Compound & Case & Method & Remark & Bond dissociation energy at 0 K [eV] \\
\hline
the gas-phase dissociation InMe2(dmp) → InMe2 + dmp & dmp: 3-dimethylaminopropyl & B2GP-PLYP-D3(BJ)//ωB97X-D3(BJ) & not checked against measurements & 3.28 \\
gas-phase dissociation Ni(CNMe) → Ni + CNMe & CNMe: methyl isocyanide & PBE0-D3(BJ)//ωB97X-D3(BJ) & not checked against measurements; the double hybrid and the other functionals disagree & 1.32 \\
the gas-phase dissociation RuCpCl → RuCl + Cp & - & ωB97M-V//ωB97X-D3(BJ) & not checked against measurements; unsure, as CCSD(T) disagrees & 4.23 \\
GeH3(NCO)(g) dissociating to GeH3(g) and NCO(g) & - & ωB97M-V//ωB97X-D3(BJ) & not checked against measurements & 4.13 \\
reaction PbBr(g) → Pb(g) + Br(g) & - & r2SCAN-D4//ωB97X-D3(BJ) & not checked against measurements; an atom's spin-orbit lowering may be too small & 2.94 \\
CF3OCF=CF2(g) dissociating to CF2OCFCF2(g) and F(g) & parent molecule: perfluoro(methyl vinyl ether) & CCSD(T)//ωB97X-D3(BJ) & not checked against measurements & 5.46 \\
gas-phase dissociation InHEt → InH + C2H5 & - & r2SCAN-D4//ωB97X-D3(BJ) & not checked against measurements & 0.88 \\
reaction PdF2(g) → PdF(g) + F(g) & - & PBE0-D3(BJ)//ωB97X-D3(BJ) & not checked against measurements; a ground state's spin is unsure & 3.07 \\
gas-phase dissociation GeH2Ph → GeH2 + Ph & - & B2GP-PLYP-D3(BJ)//ωB97X-D3(BJ) & not checked against measurements & 2.75 \\
the gas-phase dissociation Al(SiMe3)Cl2 → Al(SiMe3)Cl + Cl & - & PBE0-D3(BJ)//ωB97X-D3(BJ) & not checked against measurements & 4.89 \\
the gas-phase dissociation ScCl2(SMe) → ScCl(SMe) + Cl & - & PBE0-D3(BJ)//ωB97X-D3(BJ) & not checked against measurements & 5.29 \\
reaction RuO2(OH)(g) → RuO(OH)(g) + O(g) & - & ωB97M-V//ωB97X-D3(BJ) & not checked against measurements; unsure, as CCSD(T) disagrees; a ground state's spin is unsure & 4.37 \\
the gas-phase dissociation RuO4 → RuO3 + O & - & ωB97M-V//ωB97X-D3(BJ) & not checked against measurements; unsure, as CCSD(T) disagrees & 3.26 \\
the gas-phase dissociation MoO2Cl(OH) → MoO2Cl + OH & - & r2SCAN-D4//ωB97X-D3(BJ) & not checked against measurements & 4.66 \\
gas-phase dissociation Nb(NtBu)(NEt2)3 → Nb(NtBu)(NEt2)2 + NEt2 & - & PBE0-D3(BJ)//ωB97X-D3(BJ) & not checked against measurements & 3.47 \\
the gas-phase dissociation CuHF → CuH + F & - & ωB97M-V//ωB97X-D3(BJ) & not checked against measurements & 3.34 \\